## Ca5ZnO6 (P-6m2), (0001) in-plane biaxial strain of -1.5%
r2SCAN results
lattice strain perpendicular to the (0001) planes: 0.831 %

## Ti2TaAlC2 (P63/mmc), -2.4% biaxial strain in the (0001) plane
PBEsol results
lattice strain perpendicular to the (0001) planes: 1.661 %